Task: estimate the DFT-r2SCAN result for orthorhombic CHf3Si (Cmcm) ((001) biaxial strain, ε = -2.4%).
Answer: density of states within about 0.2 eV of the Fermi level 0.489 states/eV per atom, energy relative to the unstrained cell 20.48 meV/atom and mean in-plane stress, positive in tension -8.637 GPa

Q: What does DFT-r2SCAN give for rock salt CNb (Fm-3m) ((110) biaxial strain, ε = -1.6%)?
A: The density of states within about 0.2 eV of the Fermi level is 0.344 states/eV per atom, the mean Fermi velocity is 8.511 10⁵ m/s, the energy relative to the unstrained cell is 11.85 meV/atom and the mean in-plane stress, positive in tension is -10.96 GPa.

Q: What does rSCAN give for Ru (Fm-3m)?
A: The density of states within about 0.2 eV of the Fermi level is 1.044 states/eV per atom and the mean Fermi velocity is 7.083 10⁵ m/s.

Q: What does DFT (LDA) give for MnFe5Cd4 (P4/mmm)?
A: The density of states within about 0.2 eV of the Fermi level is 0.825 states/eV per atom, the spin polarisation near the Fermi level is -30.11 %, the shear modulus (Hill average) is 62.41 GPa, the Young's modulus (Hill average) is 165.9 GPa, the elastic constant C11 is 299.4 GPa and the elastic constant C12 is 69.69 GPa.

Task: estimate the DFT-r2SCAN result for tetragonal Hf4MoNb4 (I4/mmm).
Answer: density of states within about 0.2 eV of the Fermi level 1.395 states/eV per atom

Task: estimate the HISS result for orthorhombic CuIrZn6 (Pmm2).
Answer: density of states within about 0.2 eV of the Fermi level 0.233 states/eV per atom

Q: What does DFT (LDA) give for TiMoSe2Te2 (P3m1) (remark: doubtful: the average over energy may be far from the value at the Fermi level itself, and can even change the other way)?
A: The density of states within about 0.2 eV of the Fermi level is 0.374 states/eV per atom.

Task: estimate the DFT-PBEsol result for tetragonal Al4Pd5Y (P4/mmm) (at the lattice parameters of ScPd5Al4) (remark: doubtful).
Answer: density of states within about 0.2 eV of the Fermi level 0.374 states/eV per atom

Task: estimate the DFT-HSE06 result for purple gold (Al2Au) (uniaxially strained by +2% along [110]).
Answer: density of states within about 0.2 eV of the Fermi level 0.258 states/eV per atom and mean Fermi velocity 12.68 10⁵ m/s

Q: What does DFT-PBEsol give for orthorhombic CErGaRu2 (Cmcm)?
A: The density of states within about 0.2 eV of the Fermi level is 1.966 states/eV per atom, the spin polarisation near the Fermi level is -61.13 % and the largest spin moment on one atom is 2.578 μB.

Q: What does PBEsol+SOC give for PtPdNiGa (Pmmm)?
A: The density of states within about 0.2 eV of the Fermi level is 0.944 states/eV per atom, the largest spin moment on one atom is 0.308 μB and the largest orbital moment on one atom, in size is 0.019 μB.

Task: estimate the DFT (LDA) result for tetragonal CoMoNb (I4mm).
Answer: density of states within about 0.2 eV of the Fermi level 1.030 states/eV per atom and mean Fermi velocity 3.613 10⁵ m/s